Within PBEsol, CoFe$_2$Mn (space group P4/mmm) (uniaxial [001] strain of +1.5%) is found to have a volume of 11 Å3/atom.
KUCuS3 (space group Cmcm) was studied in PBEsol, where its ΔE$_f$ equals -1.2 eV/atom.